crystal	space group	method	enthalpy of formation [eV per atom]
K4PbTe3	#140	r²SCAN	-0.96